DFT results

PBEsol + Boltzmann transport with a constant mean free path run on calcium germanide (CaGe) (Cmcm), crystal structure from r2SCAN, cell edges c, a, b in order of increasing length (remark: not checked against measurements) finished: three-axis average of the transverse orbital MR at a field-mean free path product of 100 T nm = 0.77 %, three-axis average of the transverse orbital MR at a field-mean free path product of 1000 T nm = 30 %, relative resistivity change from orbital motion in a longitudinal magnetic field, averaged over three axes at Bℓ = 100 T nm = 0.30 %, relative resistivity change from orbital motion in a longitudinal magnetic field, averaged over three axes at Bℓ = 1000 T nm = 7.8 %